DFT results

Crystal  Space group  Theory  Remark  Energy of mixing from Te4O9 and Se4O9 in the R-3 structure [meV/atom]
Te₃Se₅O₁₈  R3  OFR2  doubtful: it includes the strain energy of another functional's geometry  42.28
Te₅Se₃O₁₈  R3  PBE0  doubtful: it includes the strain energy of another functional's geometry  -30.83